Calculated properties

Task: estimate the PBEsol on r2SCAN geometries result for Ag_Ti substitutional defect in amorphous Ti47N33O20 (mean over sites) (remark: not checked against measurements; a learned potential made the glass; some hops don't start from their lowest state; only 2 sites gave a value; sites were chosen for an easy hop of the host's atom).
Answer: E_m (hop into adjacent Ti vacancy) 0.29 eV

Task: estimate the RPBE on r2SCAN geometries result for Sn_Ti substitutional defect in amorphous TiN (mean over sites) (remark: not checked against measurements; a learned potential made the glass; sites were chosen for an easy hop of the host's atom).
Answer: E_m (hop into adjacent Ti vacancy) 0.51 eV